First-principles data

Formula, Space group, System, Method, Remark, Surface energy [J/m2]
monoclinic Na5InS4(001) surface, "P21/m, no. 11", 15.6 Å thick, r²SCAN, -, 0.4
Ca2LaCu4Ga2, C2/m, "(110) surface, 7.8 Å film", vdW-DF-C09, doubtful: it includes the strain energy of another functional's geometry, 1.4
rhombohedral Sc2Au4ZnGa(11-20) surface, "R-3m, no. 166", 11.5 Å thick, PET-OMat-S (machine-learned potential), -, 0.9
orthorhombic Ba6Mg2In(100) surface, "Fmmm, no. 69", 12.1 Å thick, HSEsol, doubtful: it includes the strain energy of another functional's geometry, 0.4
cubic TiRhCoSn(110) surface, "F-43m, no. 216", 6.5 Å thick, PBEsol, not the ground state, 1.6
monoclinic La4Pd2Ag5(100) surface, "P2/m, no. 10", 22.1 Å thick, PBEsol, -, 1.0
orthorhombic La2GaTe(001) surface, "Cmcm, no. 63", 8.7 Å thick, PBEsol, -, 0.9
RuCo5Ni, R3m, "(11-20) surface, 5.0 Å film", PBEsol, -, 2.8
tetragonal FeCo3(100) surface, "I4/mmm, no. 139", 8.7 Å thick, MEAM (force field), -, 2.3
rhombohedral Ba3Au(11-20) surface, "R-3m, no. 166", 11.5 Å thick, LDA, -, 0.7
Hf5C4N, C2/m, "(100) surface, 14.1 Å film", WC, doubtful: it includes the strain energy of another functional's geometry, 4.2
BaIrPtGa2, P4/nmm, "(100) surface, 4.4 Å film", PET-OMat-S (machine-learned potential), -, 0.8